Simulation summary

We ran r²SCAN on tetragonal PrScPt [I4/mmm] (NM calculation) and found that its density is 8.64 g/cm³ and its states at Fermi level is 1.21 per eV per atom.
We ran r2SCAN on InP incorporating 20% AlP and 10^18.3 magnesium atoms per cm³, grown at 1000 °C with anion share 0.9 under a hydrogen pressure of 10^−1 bar and subsequently heat-treated at 550 °C and found that its log10 of the holes per cm³ is 18.17, its acceptor level is 0.0446 eV, its log10 of the compensating charge per cm³ is 15.49, its log10 of the solubility per cm³ is 18.82 and its supersaturation is -0.195 eV.
When rocksalt LaO is calculated with r²SCAN, the net magnetic moment is 0.0 μB per atom.
We ran PBEsol on Si: the Si(001) surface with 1 As, 2 Cl and 2 H added, structure 9ac778 and found that its energy from the start is -3.82 eV.